Computed values

SevenNet-l3i5+D3(BJ) (machine-learned potential) predicts that a two-dimensional crystal of rhombohedral Ba1 I1 Pb1 (R-3m) (thickness 1 layer) has an energy of cleavage of 0.17 J/m^2.
HSE06+D3 predicts that a sheet of CdI2 (P-3m1) (1 layer) has an energy of cleavage of 0.13 J/m^2.